PBEsol run on Mn4MgO8 (R-3m), ferromagnetic order finished: net magnetic moment μ = 0.77 Bohr magnetons per atom